HSE06 predicts that the point defect Co_Ti in rutile TiO2 (charge -1, spin 2, about D2h symmetry, nucleus: Ti with 6 O at 1.94 to 1.99 Å, 3.55 Å from the atom with the most spin, mean of 4 alike) (remark: hardly checked against measurements for such a metal; the ground state is unsure) has a principal titanium-47 hyperfine parameter closest to zero of 0.04 MHz, a ⁴⁷Ti hyperfine matrix eigenvalue with the second-largest absolute value of -0.07 MHz, a largest-magnitude principal value of the ⁴⁷Ti hyperfine tensor of -0.55 MHz and a core-polarization contribution to the ⁴⁷Ti isotropic hyperfine coupling of 0.10 MHz.
HSE06 gives the point defect W_Ti in antiferrodistortive SrTiO3 (charge +1, spin 1/2, about C1 symmetry, nucleus: Ti with 6 O at 1.88 to 2.02 Å, 3.92 Å from the atom with the most spin) (remark: hardly checked against measurements for such a metal; much of the isotropic part may be the PAW potential's error; some of the distortion may be the host's own; the orbital term is left out, and may be large) a principal titanium-47 hyperfine parameter closest to zero of 2.87 MHz, a ⁴⁷Ti hyperfine matrix eigenvalue with the second-largest absolute value of 3.05 MHz, a largest-magnitude principal value of the ⁴⁷Ti hyperfine tensor of 7.17 MHz and a core-polarization contribution to the ⁴⁷Ti isotropic hyperfine coupling of 5.02 MHz.